DFT results

Compound & Theory & Nearest-neighbor N-N distance (shortest) [angstrom] & Minimum N-Ti distance [angstrom] & Nearest-neighbor Ti-Ti distance (shortest) [angstrom] \\
\hline
Σ13 (510)[001] symmetric tilt grain boundary in rock-salt TiN & r2SCAN & 2.83 & 1.93 & 2.80 \\